Calculated properties

Compound & Case & Theory & Remark & Result \\
\hline
supported Nb_4 cluster on a single layer of MoSe$_{2}$ & most stable isomer lying flat on the surface & r²SCAN+rVV10 & - & closest Nb···Nb contact within the cluster 2.26 Å; distance to the nearest surface Se atom 2.54 Å; net Bader charge of the cluster 1.41 e; net Hirshfeld spin moment of the cluster 1.1 Bohr magnetons; binding energy of the cluster to the surface, relative to the free cluster in the same frozen geometry (positive if bound) 3.89 eV \\
supported Nb_2 cluster on a single layer of MoTe$_{2}$ & most stable isomer lying flat on the surface & r²SCAN+rVV10 & the flat form isn't level & closest Nb···Nb contact within the cluster 2.19 Å; distance to the nearest surface Te atom 2.70 Å; net Bader charge of the cluster 0.66 e; net Hirshfeld spin moment of the cluster 0.6 Bohr magnetons; binding energy of the cluster to the surface, relative to the free cluster in the same frozen geometry (positive if bound) 2.35 eV \\
cluster of 4 Nb atoms on Ti(0001) & most favorable stacked or standing-up configuration & GGA-PBEsol & the program warned about an electronic state; the slab's magnetism may be an artefact & closest Nb···Nb contact within the cluster 2.43 Å; distance to the nearest surface Ti atom 2.46 Å; net Hirshfeld spin moment of the cluster 0.0 Bohr magnetons; binding energy of the cluster to the surface, relative to the free cluster in the same frozen geometry (positive if bound) 13.31 eV \\